First-principles data

Q: What does DFT-r2SCAN give for Ca2RhSbO6 (No. 14)?
A: The hole effective mass at 9° from the a* axis is 1.9 m_0, the hole effective mass along the b axis is 2.0 m_0 and the mh* (9° from c) is 2.3 m_0.

Task: estimate the r²SCAN+rVV10 result for SrPa2Se6 (No. 162).
Answer: hole eff. mass (ab plane) 2.3 m_0 and hole effective mass along [001] 1.1 m_0

Q: What does DFT-r2SCAN give for SrPdF5 (No. 15)?
A: The hole effective mass along [001] is 0.33 m_0 and the hole effective mass along the b axis is 5.3 m_0.

Q: What does DFT-r2SCAN give for AgVAsO6 (No. 15)?
A: The hole effective mass along a direction 17° from [101] is 1.0 m_0, the hole effective mass along a direction 20° from [10−1] is 5.5 m_0 and the hole effective mass along the b axis is 8.0 m_0.

Task: estimate the DFT-r2SCAN result for CaLaCuGaO5 (No. 8).
Answer: mh* normal to the bc plane 0.28 m_0 and hole effective mass along [001] 0.92 m_0

Q: What does r²SCAN+rVV10 give for ordered Cs1.5K0.5MoS4 (No. 164)?
A: The hole eff. mass (ab plane) is 1.9 m_0 and the hole effective mass along [001] is 6.0 m_0.

Task: estimate the DFT-r2SCAN result for Ba2YBiO6 (No. 148).
Answer: hole eff. mass (ab plane) 2.7 m_0 and hole effective mass along [001] 2.8 m_0

Task: estimate the DFT-r2SCAN result for SrCa2Sc6O12 (No. 147).
Answer: hole eff. mass (ab plane) 4.8 m_0 and hole effective mass along [001] 2.7 m_0